{"formula": "quartz (silicon dioxide)", "sg": "P3₂21, trigonal", "case": "pair made of a boron-for-silicon substitution and a sulfur-for-oxygen substitution (B(Si)–S(O)), charge -1", "xc": "r2SCAN", "O Bader charge (one atom, 3.4 Å from the defect center) [e]": -1.62, "Si Bader charge (one atom, 3.4 Å from the defect center) [e]": 3.23, "O Bader charge (one atom, 3.7 Å from the defect center) [e]": -1.62, "mean Bader charge per atom for 2 O atoms lying 3.8 Å from the defect center [e]": -1.62, "Si Bader charge (one atom, 3.9 Å from the defect center) [e]": 3.23, "O Bader charge (one atom, 4.1 Å from the defect center) [e]": -1.62}